Simulation summary

| crystal | case | theory | remark | stable charge with the Fermi level at the VBM of amorphous InGaZn4O7 [e] | stable charge with the Fermi level at the CBM of amorphous InGaZn4O7 [e] |
|---|---|---|---|---|---|
| an O vacancy with added N near the interface of amorphous Al2O3 on amorphous InGaZn4O7 | 2.2 Å into the amorphous InGaZn4O7 from interface 1 | HISS | one site in one model; shallow levels aren't counted; the passivant doesn't stay bonded at the defect; includes a wider rearrangement of the stack | 4 | -1 |
| O vacancy in the vicinity of the a-InGaZn₄O₇/a-HfO₂ interface | 0.9 Å into the a-InGaZn₄O₇ from interface 2 | r2SCAN | one site in one model; shallow levels aren't counted; a nearby site is lower; a lower state of another sort isn't counted; a lower structure may be missing | 2 | 0.00 |